[HSE06 with spin-orbit coupling where it matters, averaged at 300 K, over all directions] MgZnAl2GeTe3 (No. 7): average effective mass of holes with the HSE06 hybrid functional = 0.41 m_e
[HSE06 with spin-orbit coupling where it matters, averaged at 300 K, over all directions] SrMgSbCl (No. 186): average effective mass of holes with the HSE06 hybrid functional = 0.42 m_e
[HSE06 with spin-orbit coupling where it matters, averaged at 300 K, over all directions] AgZnBeAlTe4 (No. 16): average effective mass of holes with the HSE06 hybrid functional = 0.41 m_e
[HSE06 with spin-orbit coupling where it matters, averaged at 300 K, over all directions] MgGeN2 (No. 122): average effective mass of holes with the HSE06 hybrid functional = 0.97 m_e
[HSE06 with spin-orbit coupling where it matters, averaged at 300 K, over all directions] AgMgBeAlSe4 (I-4): average effective mass of holes with the HSE06 hybrid functional = 1.18 m_e
[HSE06 with spin-orbit coupling where it matters, averaged at 300 K, over all directions] Mg2ZnBeTe4 (No. 31), carriers: holes: average effective mass of holes with the HSE06 hybrid functional = 0.60 m_e
[HSE06 with spin-orbit coupling where it matters, averaged at 300 K, over all directions] ordered Mg0.5Zn0.5Te (No. 122): average effective mass of holes with the HSE06 hybrid functional = 0.64 m_e
[HSE06 with spin-orbit coupling where it matters, averaged at 300 K, over all directions] CdAl2Te4 (No. 121), carriers: holes: average effective mass of holes with the HSE06 hybrid functional = 0.53 m_e